Computed values

## C<sub>6</sub>H<sub>13</sub>NO<sub>4</sub> in P2/c, no. 13
r2SCAN+rVV10 results
E<sub>f</sub>: -0.47 eV/atom

## CaTaPd6 in P4/mmm
r²SCAN results
E<sub>f</sub>: -0.56 eV/atom